| compound | case | theory | remark | O 1s core-level binding energy (CLBE, from the surface's pre-adsorption vacuum level, aligned to one measured peak) [eV] | oxygen 1s core-electron binding energy shift (ΔCEBE) from the same level in the substrate [eV] | O 1s initial-state shift vs. the substrate line [eV] | final-state (screening) contribution to the O 1s binding energy shift from the substrate line [eV] |
|---|---|---|---|---|---|---|---|
| hydroxylated monoclinic HfO2(-111) slab carrying 2.3 terminal OH groups, 2.3 bridging OH groups and 2.3 H2O molecules per square nanometer of surface | surface O atom (bonded to 3 Hf, and to Sn of the adsorbate; 1.6 Å below the adsorbate-free surface's top heavy atom) beside the adsorbed product of the step O-H* + Sn(NMe2)4 → O-Sn(NMe2)3* + HNMe2, coverage 0.76 per nm² | r2SCAN ΔSCF on r2SCAN+rVV10 geometries | its lab check passed, but had no case like this; the product may have lower forms | 534.62 | -0.12 | -0.04 | -0.08 |